Computed values

Task: estimate the B3LYP result for Al3GaInSb5 (Pm) (remark: doubtful: it includes the strain energy of another functional's geometry).
Answer: enthalpy of mixing ΔH_mix from the R3m end members InGa4Sb5 and InAl4Sb5 0.904 meV atom⁻¹